r2SCAN+rVV10 predicts that Si (111) deposited on CaTe (100) has a work of separation of 1.02 J m-2, a smallest cross-interface atomic separation of 2.70 angstrom and a dipole potential step across the interface of 1.78 eV. r2SCAN+rVV10 gives tetragonal MoO<sub>2</sub> (100) deposited on Ti<sub>3</sub>Al (10-10), coincidence cell 2 a work of separation of 4.35 J m-2, a smallest cross-interface atomic separation of 1.91 angstrom and a ΔΦ (MoO<sub>2</sub> relative to Ti<sub>3</sub>Al) of 2.72 eV. r2SCAN+rVV10 predicts that Sn (101) deposited on Ti<sub>2</sub>GaC (10-10), coincidence cell 3 has a work of separation of 1.68 J m-2, a smallest cross-interface atomic separation of 2.30 angstrom and a ΔΦ (Sn relative to Ti<sub>2</sub>GaC) of 0.0100 eV. r2SCAN+rVV10 gives Cu<sub>2</sub>SiSe<sub>3</sub> (010) deposited on AlInP<sub>2</sub> (112) [zincblende (110)] a work of separation of 1.60 J m-2, a smallest cross-interface atomic separation of 2.22 angstrom and a dipole potential step across the interface of 0.450 eV. r2SCAN+rVV10 gives NaF (100) deposited on HfO<sub>2</sub> (010) (Pbca) a work of separation of 0.826 J m-2, a smallest cross-interface atomic separation of 2.06 angstrom and a dipole potential step across the interface of -2.83 eV. r2SCAN+rVV10 gives SiO<sub>2</sub> (110) (I-42d) deposited on BeTe (100) a work of separation of 1.19 J m-2, a smallest cross-interface atomic separation of 1.47 angstrom and a dipole potential step across the interface of 0.970 eV. r2SCAN+rVV10 predicts that Pd<sub>3</sub>P<sub>2</sub>S<sub>8</sub> (0001) deposited on WSe<sub>2</sub> (0001) has a work of separation of 0.129 J m-2, a smallest cross-interface atomic separation of 3.58 angstrom and a dipole potential step across the interface of -0.00174 eV. r2SCAN+rVV10 gives orthorhombic BaTiO<sub>3</sub> (010) deposited on InP (110) a work of separation of 1.14 J m-2, a smallest cross-interface atomic separation of 2.21 angstrom and a dipole potential step across the interface of -1.87 eV. r2SCAN+rVV10 gives F-43m AlAs(110) on P21/c XeF4(10-2) a work of separation of 6.50 J m-2, a smallest cross-interface atomic separation of 1.62 angstrom and a dipole potential step across the interface of -3.95 eV. r2SCAN+rVV10 gives Ti<sub>5</sub>Si<sub>4</sub> (001) deposited on PtSn<sub>2</sub> (110), coincidence cell 2 a work of separation of 2.33 J m-2, a smallest cross-interface atomic separation of 2.33 angstrom and a ΔΦ (Ti<sub>5</sub>Si<sub>4</sub> relative to PtSn<sub>2</sub>) of -0.579 eV. r2SCAN+rVV10 predicts that PrMg (110) deposited on bcc W (110) has a work of separation of 3.02 J m-2, a smallest cross-interface atomic separation of 2.84 angstrom and a ΔΦ (PrMg relative to W) of -1.43 eV. r2SCAN+rVV10 predicts that InGaP<sub>2</sub> (001) [zincblende (100)] deposited on BiOI (001) has a work of separation of 0.338 J m-2, a smallest cross-interface atomic separation of 3.38 angstrom and a dipole potential step across the interface of 0.412 eV.